- orthorhombic Y6Fe3Ni (space group Amm2): DFT-r2SCAN bulk modulus 58 GPa